Simulation summary

α-GeS by r2SCAN+rVV10 → highest Γ-point phonon frequency of the simulation cell 337.9 cm-1